First-principles data

Compound	Functional	Shortest bond from adsorbate Ni to surface Al [Å]	Shortest bond from adsorbate C to surface Al [Å]	Longest Ni-C bond length within the adsorbate [Å]	Longest C-C bond length within the adsorbate [Å]
Ni(cyclo[CCHCHCHCH]) adsorbed on Al-terminated Ni2Al3(10-11)	rev-vdW-DF2	2.32	1.99	2.17	1.45